## otherwise Cl-covered Si(001)-(2×1) with SB steps (rebonded), reaction H* + H* → H2(g) (recombinative desorption) at two neighbouring rebonded atoms at a step's foot (Ge-H and Ge-H), 4.73 nm² cell
RPBE//r2SCAN+rVV10 results
remark: r2SCAN+rVV10 missed its lab check on barriers; a state with two lone dangling bonds may have a lower, spin-polarized form
activation barrier: 1.37 eV
reverse barrier (from the adsorbed products): -0.01 eV
overall barrier (largest rise from any state to a later one, desorption included): 1.38 eV

## RuCp2 adsorbed on aminated monoclinic HfO2(001), with 3.8 bridging NH2 and 3.8 bridging OH per nm², coverage 0.95 per nm², intact
r2SCAN+rVV10 results
remark: the surface is metastable, as it has a lower form
net Bader charge on the adsorbate: 0.00 e
vacuum level shift on adsorption: -0.17 eV

## CH3CHC(O)CHCCC* + O* → CH2CHC(O)CHCCC* + OH* on Ir(211)
rev-vdW-DF2 results
remark: not checked against measurements
reaction energy (each species adsorbed separately): -0.22 eV

## vitreous Si2N2O, reaction Si-O + H2O → Si-OH + H-O of one molecule with one Si-O bond, at one 1.61 Å bond picked as typical, with the attacked Si bonded to 3 O and 1 N, and the leaving O to 2 Si at an angle of 122° to the bond
PBE0-D3(BJ) on r2SCAN+rVV10 geometries results
remark: the same calculation in r2SCAN+rVV10 missed its lab check on reaction energies; a learned potential made the glass; other bonds change too; the attacked bond doesn't fully break
reaction energy (from the free gas and the empty glass, negative if favourable): 1.48 eV